Computed values

Calculations on TaRuNiCu in Pmmm with DFT-LDA (remark: doubtful: it includes the strain energy of another functional's geometry) yield a ΔHf of -0.2 eV per atom.
With optPBE-vdW, we obtain for Rb2HOCl in P21/m a ΔHf of -1.7 eV per atom.
With HSE06 hybrid DFT, we obtain for AgIn in P4/nmm (remark: doubtful: it includes the strain energy of another functional's geometry) a ΔHf of 0.0 eV per atom.
With HSE06 hybrid DFT, we obtain for CuBC4N4 in P-43m (remark: doubtful: it includes the strain energy of another functional's geometry) a ΔHf of 0.2 eV per atom.
With HSE06 hybrid DFT, we obtain for In5PAs4 in R3m a ΔHf of -0.4 eV per atom.
With AM05, we obtain for TiNb2Ga in P4/mmm (remark: doubtful: it includes the strain energy of another functional's geometry) a ΔHf of -0.3 eV per atom.
Calculations on MoAs2 in Cmc21 with r2SCAN meta-GGA yield a ΔHf of -0.2 eV per atom.
Calculations on Ta2V3Cr in R-3m with DFT (PBEsol) yield a ΔHf of -0.2 eV per atom.
Calculations on Cr3Si in Pm-3n with MACE-MPA-0 (machine-learned potential) yield a ΔHf of -0.3 eV per atom. When it is measured, the formation enthalpy is -33 kcal/mol (298 K).
With RPA@r²SCAN, we obtain for LaPdSb in F-43m a ΔHf of -1.2 eV per atom.
With DFT (PBEsol), we obtain for LaZrPd2Sb2 in P-3m1 a ΔHf of -1.0 eV per atom.
Calculations on CsIBr2 in R-3m with r2SCAN meta-GGA yield a ΔHf of -1.3 eV per atom.
With r2SCAN meta-GGA, we obtain for Pt2CdZn in Pmmm a ΔHf of -0.5 eV per atom.
With DFT-LDA, we obtain for Zr2InSn in P4/mmm a ΔHf of -0.4 eV per atom.
Calculations on RhAgCu2 in Fm-3m with rev-vdW-DF2 yield a ΔHf of 0.1 eV per atom.
With SCAN+rVV10, we obtain for Li2BaCaSbAs in C2/m (remark: doubtful: it includes the strain energy of another functional's geometry) a ΔHf of -1.1 eV per atom.
With DFT (PBEsol), we obtain for NbSi2C3 in I-4m2 a ΔHf of 0.1 eV per atom.
Calculations on CsBeP in P-6m2 with PET-MAD-S 1.6 (machine-learned potential) yield a ΔHf of -0.5 eV per atom.
Calculations on LiAgAl2Te3Se in Cm with BEEF-vdW yield a ΔHf of -0.6 eV per atom.
With r2SCAN meta-GGA, we obtain for Zn2SiTe4 in I-42m a ΔHf of -0.4 eV per atom.
With HSE06 hybrid DFT, we obtain for LaYIr2B2N2 in P4mm (remark: doubtful: it includes the strain energy of another functional's geometry) a ΔHf of -1.2 eV per atom.
Calculations on GaAl2BSb4 in R3m with DFT (PBEsol) yield a ΔHf of 0.1 eV per atom.
Calculations on ScRu2P2 in I4/mmm with PET-MAD-S 1.6 (machine-learned potential) yield a ΔHf of -1.1 eV per atom.
With MACE-MPA-0 (machine-learned potential), we obtain for YPt2Cu3 in Imm2 a ΔHf of -0.6 eV per atom.
With optB86b-vdW, we obtain for Al8As3N5 in I-4m2 (remark: doubtful: it includes the strain energy of another functional's geometry) a ΔHf of -0.8 eV per atom.
With TM, we obtain for Pt2CuGa in Pmmm a ΔHf of -0.5 eV per atom.
Calculations on Sn4PbGeSi2 in I-4 with DFT (PBEsol) yield a ΔHf of 0.1 eV per atom.
With HSE06 hybrid DFT, we obtain for Ag2CdTiSe2Te2 in Fmm2 a ΔHf of -0.6 eV per atom.
With rVV10, we obtain for AgBiOSe in P4/nmm a ΔHf of -0.7 eV per atom.
With AM05, we obtain for Y2Sc2Sn2N in I4/mmm (remark: doubtful: it includes the strain energy of another functional's geometry) a ΔHf of -1.2 eV per atom.
With DFT-LDA, we obtain for Ti3Te in Cmcm a ΔHf of -0.3 eV per atom.
Calculations on Mg2Cd2Zn2TeSe5 in Pm with DFT-LDA (remark: doubtful: it includes the strain energy of another functional's geometry) yield a ΔHf of -0.7 eV per atom.